one-shot HSE06 on r²SCAN+rVV10 orbitals and geometries run on vacuum-separated HfO2 (111) slab containing 10 cation planes and constructed from the non-centrosymmetric orthorhombic structure (space group Pca2_1), c-axis polarization, per 45 Å² cell: 1 extra OH⁻ on the positive side, 1 extra H⁺ on the negative side (remark: not checked against measurements) finished: surface energy γ (mean of both faces, relative to the crystal and free H2O at 0 K) = 0.97 J/m², ΔE vs. bulk m-phase (P21/c) and free H2O at 0 K = 208.0 meV per cation, ΔE_bulk of the parent phase relative to the m-phase (P21/c) = 71.9 meV per cation, adsorption energy ΔE_ads of H2O on the bare slab, normalized per pair of surface charges added (negative if stabilizing) = -3.055 eV
ωB97X-D3(BJ) run on gas-phase protolysis Rh(acac)(cod) + (CH3)3CNH2 → Rh((CH3)3CNH)(cod) + Hacac, Hacac: acetylacetone (enol), acac: acetylacetonate, cod: 1,5-cyclooctadiene finished: molar reaction entropy Δ_rS at T = 298 K and p = 1 bar = 13.4 J/(mol K), ZPE contribution to the enthalpy of reaction = -5.1 kJ mol⁻¹
DFT-r2SCAN run on near-interface oxygen vacancy in a-Y2O3/a-SiO2, 1.3 Å into the amorphous Y2O3 from interface 1, total charge 0, reaction: among the atoms of the O vacancy + H2, a step that breaks Y-O, Y-H, Y-O and Y-H and forms Y-H, Y-O, Y-H and Y-H (remark: one path at one site in one model; a more direct path may be much lower; an end point may not be fully relaxed; more than one step, with one saddle converged; not checked against measurements) finished: barrier for the forward reaction = 1.37 eV
r²SCAN molecular dynamics run on hydrogen-terminated silicon (111) surface (one H per topmost atom) after uptake of 5.2 HCl per square nanometer, recoil ejection of SiCl3 from the surface, kick along the outward normal to the group SiCl3 as a whole, which has 1 Si-Si bond to the surface and whose Si lies 1.72 Å below the highest atom, 1.15 nm² cell at 0 K, one trajectory after a recoil of 6.102 eV, the departing fragment being the kicked atoms with any ligands that hung on them, less any that have broken away finished: retarding force on the leaving fragment at 185.59 fs = -0.03 eV/Å
DFT-HSE06 run on α-quartz SiO2 in P3221, Hf on Si's site next to S on O's site, charge -1, spin 1/2, about C1 symmetry, nucleus: O with 1 Si at 1.59 Å and 1 Hf at 1.94 Å, 1.94 Å from the atom with the most spin (remark: this charge is never the stable one) finished: isotropic ¹⁷O hyperfine constant A_iso = -9.80 MHz, ¹⁷O anisotropic HFCC A_aniso (A∥ = A_iso + 2A_aniso) = -1.37 MHz, ¹⁷O quadrupolar coupling constant C_Q = -2.90 MHz, η_Q = 0.19, integrated spin magnetization in the atom's Voronoi volume = 0.015 electrons, s contribution to the site's PAW-sphere spin magnetisation = 0.001 electrons
harmonic transition-state theory on r²SCAN+rVV10//rev-vdW-DF2 run on decomposition of CH3CH2OH* into CH2CH2OH* and H* over Ir(111) with MeCp preadsorbed at 1.9 × 10¹⁴ cm⁻², 1.61 nm² surface supercell (remark: the same calculation in rev-vdW-DF2 missed its lab check on clean surfaces' barriers; any barrier to entering the layer is left out) finished: log₁₀ of the reaction probability per gas-surface collision at 300 °C, without blocking by the layer = -3.5
PBEsol (partly with r²SCAN force constants) + T-matrix and Boltzmann transport run on wurtzite ZnO in P63mc, K on Zn's site, charge -1, no free-carrier scattering, 1e20 defects/cm³ (remark: the same calculation in r2SCAN missed its lab check on dopants that give free carriers; the defect's scattering is probably a little low; the longest shear waves are probably too slow) finished: average rate of phonon scattering by defects at 0.5 THz = 0.11 ns⁻¹, average rate of phonon scattering by defects at 1 THz = 1.5 ns⁻¹
DFT-r2SCAN run on amorphous Ga-Zn oxide (Ga:Zn = 1:2), 10 O atoms (those within 4 Å of the defect) at an O vacancy holding one H (charge +1; as H on metal; the missing O was bonded to 3 Ga; nearest metals Ga at 1.8 Å, Ga at 1.9 Å, Ga at 2.5 Å, Zn at 3.4 Å and Zn at 3.6 Å) (remark: not checked against measurements; a learned potential made the glass; includes a lasting rearrangement of the glass; without the cell's charged background, about 0.2 eV higher per unit of positive charge) finished: average defect-induced change in the initial-state O 1s binding energy of the same atoms = 0.03 eV
rev-vdW-DF2 run on H/NiSi2(111) (adatom, Si-terminated surface, preadsorbed Cl at 5.2 nm⁻²), 1.15 nm² surface supercell finished: Bader charge on the adsorbate (net) = -0.57 e, adsorbate-induced work function change = 0.04 eV, highest harmonic vibrational frequency of the adsorbate = 2055 cm^-1
rev-vdW-DF2 run on SiH2SiH2 adsorbed on the Si-terminated Mo3Si(110) surface pre-covered by 4.4 Cl nm⁻², 1.35 nm² surface supercell finished: d(Si_ads–Mo_surf), shortest = 2.48 Å, d_min(Si_ads-Si_surf) = 2.52 Å, d(H_ads–Mo_surf), shortest = 1.77 Å, longest Si–H bond in the adsorbed species = 1.84 Å, adsorbate Si–Si bond length = 2.52 Å
TASK run on interstitial Ti near the interface of SiO2 on Si(001) (model 2), 1.0 Å into the Si from interface 1, bonded to 3 O + 1 Si at charge +2, bonded to 3 O + 1 Si at charge -1 (remark: one site in one model; one charge is only metastable) finished: 0/-1 CTL with respect to the VBM of Si = 1.08 eV
PBEsol (partly with r²SCAN force constants) + T-matrix run on w-aluminum nitride, Ca_{Al} center, q = -1 (remark: not checked against measurements; the defect's scattering is probably a little low; a charged defect's resonance can depend on the cell's size) finished: lowest resonance frequency of phonon scattering from scattering phase shifts, sharp and broad resonances alike = 4.5 THz
HSE06 ΔSCF on r²SCAN+rVV10 geometries run on diamond(111) face saturated with one H per topmost C atom, Zn atom (in C2H5Zn; bonded to C, and to C of the surface) of the adsorbed product of the step C-H* + ZnEt2 → C-ZnEt* + C2H6, adsorbed at a surface density of 1.14 × 10¹⁴ per cm² (remark: not checked against measurements; the product may have lower forms) finished: ΔE_B(Zn 2p3/2) relative to Zn bonded to 2 C in gas-phase DEZ = -2.06 eV
DFT-HSE06 run on an O vacancy near the interface of amorphous Al2O3 on β-Ga2O3(-201), 5.0 Å into the amorphous Al2O3 from interface 1, at a site bonded to 3 Al (remark: one site in one model; one charge is only metastable; a lower structure may be missing; this method missed its lab check; includes rebonding) finished: vertical level above valence band of β-Ga2O3 (charge +1 to +2) = 2.69 eV, energy gained by relaxing the defect in charge state +2 from the geometry of charge state +1 = 2.30 eV, configuration-coordinate difference ΔQ between the +2 and +1 charge states = 5.3 amu^½ Å
r²SCAN on HSE06 geometries run on argutite (germanium dioxide), Mo_{Ge} center, charge +1, spin 1/2, about D2h symmetry, nucleus: O with 2 Ge at 1.89 to 1.94 Å and 1 Mo at 1.94 Å, 1.94 Å from the atom with the most spin, mean of 4 alike (remark: in a test radical the isotropic part was over 25% off the all-electron value) finished: isotropic ¹⁷O hyperfine constant A_iso = 1.09 MHz, ¹⁷O anisotropic HFCC A_aniso (A∥ = A_iso + 2A_aniso) = -3.21 MHz
RPBE ΔSCF on r²SCAN+rVV10 geometries run on clean Pt(111) surface, C atom (in CH3; bonded to 3 H, and to Pt of the surface) of the adsorbed product of the step SiMe3* → SiMe2* + Me* (earlier: SiMe3(NMe2) dissociates at its bond to NMe2), adsorbed at a surface density of 0.94 × 10¹⁴ per cm² (remark: its lab check passed, but had no case like this; the program warned about the relaxation's electronic state; the product may have lower forms) finished: C 1s binding energy (referenced to the Fermi level, calibrated to one measured line) = 283.20 eV